{"compound": "bare (110) face of tungsten", "system": "bis(cyclopentadienyl)dihydridomolybdenum adsorbed on a full inhibitor layer of aniline (bound by aniline → C6H6N* + ½ H2; 2.0 per nm²), less one molecule per cell,, surface cell area 1.48 nm²", "method": "r2SCAN+rVV10", "minimum C(molecule)–W(surface) distance [angstrom]": 2.12, "minimum Mo(molecule)–W(surface) distance [angstrom]": 2.66, "h(Mo) of the precursor above the uppermost heavy atom of the unperturbed layer [angstrom]": -0.1, "total Bader charge of the adsorbed molecule [e]": -1.94}